First-principles data

DFT-r2SCAN predicts that the (100) face of CaZrSiO5 in #15 (top layer O, then O and CaZrSiO) has a change in distance of the outermost O atoms from the slab midplane on relaxation of -0.10 Å. DFT-HSE06 gives the (010) surface of BaZr2F10 in C2/c (ending in 2 F over BaF2, from the bulk band edges) an electron affinity of 2.02 eV. r²SCAN+rVV10 with HSE06 band edges gives Al on Sn's site in CdSnSbP in Cc (in the growth that favours it most) a defect formation energy with EF halfway between the VBM and CBM of 0.69 eV. DFT-HSE06 predicts that the (110) surface of CH3CoNa3O7P2 in P21/m (ending in H over NaO (out of NaHO2) and O, from the bulk band edges) has an electron affinity of 0.52 eV.